BaAgTeF (101) [P4/nmm] by r2SCAN+rVV10 => specific surface energy 0.63 J/m²
RbCd(NO3)Cl2 [P63/mmc] by r2SCAN+rVV10 => splitting between the lowest and next conduction bands at the conduction band minimum 0.11 eV, closest approach in energy of the top valence band to the next lower band around the VBM 0.00 eV, smallest principal effective mass of holes 8.69 m₀, largest principal effective mass of holes 11.6 m₀, magnitude of the exchange splitting of the valence band edge 0.00 eV, energy separation between the highest and second-highest valence bands at the VBM k-point 0.04 eV
Hf₃C₂O [C2/m] by PBEsol => incompressibility 235 GPa
polar orthorhombic ZrO₂, substitutional Sb impurity at the Zr site by the study of a defect (r2SCAN, against HSE06's band edges) => defect formation energy at mid-gap under the most favorable growth conditions 0.54 eV
CaHf₃N₄ (101) [I4/mmm] by r2SCAN+rVV10 => specific surface energy 2.09 J/m²
Zr₄Co₇Ga₆ [Im-3m] by r2SCAN => E_form -0.39 eV/atom
Rb₄SnO₃ [Pbca] by r2SCAN+rVV10 => ρ 4.44 g cm⁻³, signed distance to the hull of all other phases (positive above) -24 meV atom⁻¹, cohesive energy Ec 3.39 eV/atom
TiW₃₁ [Fm-3m] by r2SCAN => E_form -0.02 eV/atom